Simulation summary

MgCdAgInS₄ in Cm by TPSS => energy at which optical absorption first reaches 10 per micrometre 2.961 eV, reflectance R at λ = 589 nm 19.55 %, index of refraction at 589 nm 2.561, extinction coefficient κ (λ = 589 nm) 0.229, index of refraction at 193 nm 2.284, extinction coefficient κ (λ = 193 nm) 1.373
PdCu3Au3In5 in P3m1 by r²SCAN => N(E) within ~0.4 eV of E_F 0.341 states/eV per atom
ordered MoReS₁.₅Te₂.₅ in P3m1, at a pressure of 1.5 GPa by rVV10 => N(E) within ~0.4 eV of E_F 0.497 states/eV per atom, spin polarization near E_F 3.01 %, maximum spin magnetic moment on a single atom 0.157 μB
perovskite LuGaO3 in Pnma by PBEsol => formation energy from the elements -2.80 eV atom⁻¹
NbMn₂Ga in Fm3̄m, (001)-layered antiferromagnetic order by HSE12 (remark: doubtful) => average volume per atom 16.2 Å3/atom
Ni5Al in P4/mmm by MS-B86bl => magnetization M 0.31 μB/atom
bismuth selenide bromide in P3m1 by vdW-DF3-opt2 => average volume per atom 31.5 Å3/atom
Te₂SeSO₈ in Cm, +0.5% axial strain in the [010] direction by r²SCAN => effective mass of electrons 0.55 m0
SrLaCu₂Al₁₂ in I4/mmm by PBEsol => formation energy from the elements -0.24 eV atom⁻¹
CoNi₅ in Cmmm by MACE-MPA-0 (machine-learned potential) => Hill-averaged shear modulus G_H 103.5 GPa, Young's modulus E in the Hill approximation 268.2 GPa, ν_H 0.295, isotropic aggregate V_P 6.323 km/s, v_t (polycrystal) 3.409 km/s, Debye temperature (elastic) 510.2 K
Pu3Sn in P4mm, +1.5% biaxial strain in the (100) plane, other dimensions held by MACE-MPA-0 (machine-learned potential) (remark: doubtful) => ΔE vs. the undeformed cell 4.122 meV atom⁻¹, mean in-plane normal stress in the tension-positive convention 1.621 GPa
LiCuZnHfS4 in P222 by LDA => computed lowest direct bandgap 1.346 eV
Ga6AlInAs7Sb in Cm, -1% uniaxial strain along [001] by r²SCAN => effective mass of electrons 0.06 m0
PbGe₃SSe₃ in Cm, under uniaxial strain of -2.25% in the [010] direction, other dimensions fixed by HISS => computed E_g 0.55 eV
anatase titania in I4₁/amd, -1% axial strain in the [100] direction by HSE06 => energy at which optical absorption first reaches 10 per micrometre 4.246 eV, index of refraction at 589 nm 2.262, extinction coefficient κ (λ = 589 nm) 0.000, index of refraction at 193 nm 2.208 [experiment: unstrained TiO2 (anatase, I41/amd): refractive index = 2.55 (powder)]
NbRu2Ni3Al4 in P4mm by r²SCAN => formation energy from the elements -0.61 eV atom⁻¹